DFT results

Cu2CdGeS3Se in Cm was studied in HSE, where its calculated direct gap Eg,dir equals 1.460 eV.
GaSiO3 in P-31m was studied in PBEsol+D3(BJ), where its average volume per atom equals 11.4 Å³/atom.
Within OFR2, AgPt2LaSi2 in P-3m1, No. 164 is found to have a calculated electronic band gap of 0.00 eV.
Föppl-structure LiO (under biaxial strain of +1.6% in the (0001) plane, other dimensions fixed) was studied in DFT-LDA, where its strain energy per atom equals 2.853 meV per atom and its average in-plane stress (tensile positive) equals 3.615 GPa.
Within GGA-PBEsol, InHfSc2C in P4/mmm, No. 123 (+1.5% axial strain in the [110] direction) is found to have a lowest optical phonon frequency at Γ (imaginary shown as negative) of 116.6 cm-1.
Zn4STe3 in Pmm2, No. 25 was studied in GGA-PBEsol, where its heat of formation equals -0.47 eV/atom.
Mg3ZnO2S2 in Pmm2 was studied in HSE, where its average volume per atom equals 13.7 Å³/atom.
WAs2 in C2/m, No. 12 (+3% axial strain in the [010] direction) was studied in HSE (remark: without LO-TO splitting), where its highest-frequency Γ mode without LO–TO splitting equals 312 cm-1.